DFT results

Calculations on CdCN2 (space group I-42d) with PET-OMAD-S (machine-learned potential) (remark: without LO-TO splitting) yield a highest-frequency Γ mode without LO–TO splitting of 2068 1/cm.

With r2SCAN+D3(BJ), we obtain for C4H4O2 (space group P-1) (remark: without LO-TO splitting) a highest-frequency Γ mode without LO–TO splitting of 3114 1/cm.

With SevenNet-l3i5 (machine-learned potential), we obtain for ordered Zr1.5Hf0.5AlC (space group P-3m1) (remark: without LO-TO splitting) a highest-frequency Γ mode without LO–TO splitting of 515 1/cm.

With SevenNet-0+D3(BJ) (machine-learned potential), we obtain for NaLaHf2O6 (space group R3) (remark: without LO-TO splitting) a highest-frequency Γ mode without LO–TO splitting of 797 1/cm.

Calculations on BaNiO2 (space group P3_121) with rigid-ion Morse (force field) (remark: without LO-TO splitting) yield a highest-frequency Γ mode without LO–TO splitting of 700 1/cm.

With PBEsol, we obtain for Pt7Si (space group Fm-3m) (remark: without LO-TO splitting) a highest-frequency Γ mode without LO–TO splitting of 214 1/cm.

Calculations on SiH8 (space group I-4m2) (external pressure of 2 GPa) with vdW-DF-C09 (remark: without LO-TO splitting) yield a highest-frequency Γ mode without LO–TO splitting of 4079 1/cm.

Calculations on Pt2Ni2AgRu3 (space group I4mm) with SevenNet-0 (machine-learned potential) (remark: without LO-TO splitting) yield a highest-frequency Γ mode without LO–TO splitting of 246 1/cm.

With MACE-MPA-0 (machine-learned potential), we obtain for Ti2CoPt2Si4 (space group P-3m1) (remark: without LO-TO splitting) a highest-frequency Γ mode without LO–TO splitting of 300 1/cm.

Calculations on BaMn2PSb (space group I4mm) with MACE-MPA-0 (machine-learned potential) (remark: without LO-TO splitting) yield a highest-frequency Γ mode without LO–TO splitting of 297 1/cm.

With MACE-MPA-0 (machine-learned potential), we obtain for Mn3Pd (space group Imm2) (remark: without LO-TO splitting) a highest-frequency Γ mode without LO–TO splitting of 198 1/cm.

Calculations on Hf2TiO (space group Cc) with HSE06 (remark: without LO-TO splitting) yield a highest-frequency Γ mode without LO–TO splitting of 482 1/cm.

With SevenNet-l3i5 (machine-learned potential), we obtain for Zr3IrPdIn3 (space group P-6) (remark: without LO-TO splitting) a highest-frequency Γ mode without LO–TO splitting of 179 1/cm.

Calculations on Ca6CTeCl6 (space group P4/mmm) with PET-OMat-S (machine-learned potential) (remark: without LO-TO splitting) yield a highest-frequency Γ mode without LO–TO splitting of 557 1/cm.

Calculations on BaAgPb6 (space group P4/mmm) with PET-MAD-S 1.6 (machine-learned potential) (remark: without LO-TO splitting) yield a highest-frequency Γ mode without LO–TO splitting of 93 1/cm.

With PET-OMat-S+D3(BJ) (machine-learned potential), we obtain for C4H5N3Se (space group P-1) (external pressure of 1.5 GPa) (remark: without LO-TO splitting) a highest-frequency Γ mode without LO–TO splitting of 3140 1/cm.

Calculations on BeMg3S2Te2 (space group R3m) with PBEsol (remark: without LO-TO splitting) yield a highest-frequency Γ mode without LO–TO splitting of 570 1/cm.

Calculations on Mo3Pt5 (space group P4/mmm) with PBEsol (remark: without LO-TO splitting) yield a highest-frequency Γ mode without LO–TO splitting of 249 1/cm.

Calculations on Ba3La6CoIr2 (space group P-31m) with MACE-MPA-0 (machine-learned potential) (remark: without LO-TO splitting) yield a highest-frequency Γ mode without LO–TO splitting of 131 1/cm.

With PET-OMat-S (machine-learned potential), we obtain for LuTi2Ir2 (space group I4/mmm) (remark: without LO-TO splitting) a highest-frequency Γ mode without LO–TO splitting of 306 1/cm.

With PET-MAD-S 1.6 (machine-learned potential), we obtain for WRu2Pt (space group Amm2) (remark: without LO-TO splitting) a highest-frequency Γ mode without LO–TO splitting of 206 1/cm.

With MACE-MPA-0 (machine-learned potential), we obtain for RhCu4Al5 (space group C2/m) (remark: without LO-TO splitting) a highest-frequency Γ mode without LO–TO splitting of 378 1/cm.

Calculations on CsAgBr2Cl (space group I4/mmm) with PBEsol (remark: without LO-TO splitting) yield a highest-frequency Γ mode without LO–TO splitting of 277 1/cm.

With PET-OMat-S (machine-learned potential), we obtain for AuZn2 (space group Immm) (remark: doubtful; without LO-TO splitting) a highest-frequency Γ mode without LO–TO splitting of 169 1/cm.

With MACE-MPA-0 (machine-learned potential), we obtain for Mo2Ni3Au3 (space group Pmmn) (remark: without LO-TO splitting) a highest-frequency Γ mode without LO–TO splitting of 226 1/cm.

Calculations on Ca4RhAg3 (space group R-3m) with PBEsol (remark: without LO-TO splitting) yield a highest-frequency Γ mode without LO–TO splitting of 210 1/cm.

With r2SCAN+D3(BJ), we obtain for C8H4Cl2N2 (space group C2/c) (remark: without LO-TO splitting) a highest-frequency Γ mode without LO–TO splitting of 3193 1/cm.

Calculations on BaFe3O4 (space group Cmmm) with PET-OMat-S (machine-learned potential) (remark: doubtful: it relaxed to a cell whose proportions differ from the given one's by over 8%; without LO-TO splitting) yield a highest-frequency Γ mode without LO–TO splitting of 575 1/cm.

With PET-OMat-S (machine-learned potential), we obtain for Au7Si (space group Fm-3m) (remark: without LO-TO splitting) a highest-frequency Γ mode without LO–TO splitting of 142 1/cm.

Calculations on Pb3SnSe3Te (space group Amm2) with PBEsol (remark: without LO-TO splitting) yield a highest-frequency Γ mode without LO–TO splitting of 138 1/cm.

With r2SCAN, we obtain for hcp nickel (space group P6_3/mmc) (ε_biax = -2% in the (10-10) plane) (remark: without LO-TO splitting) a highest-frequency Γ mode without LO–TO splitting of 304 1/cm.

Calculations on TiNbNiSi3 (space group Amm2) with MACE-MPA-0 (machine-learned potential) (remark: without LO-TO splitting) yield a highest-frequency Γ mode without LO–TO splitting of 438 1/cm.